First-principles data

O vacancy near the SiO2 interface on the polar faces of 4H-SiC (model 3), 5.2 Å into the amorphous SiO2 from interface 2, the C face, (000-1), of 4H-SiC against SiO2, at a site bonded to 2 Si / HISS (remark: one site in one model; not converged with the cell's size; the same calculation in HSE06 missed its lab check) / effective correlation energy U for defect charge q = +1 -0.79 eV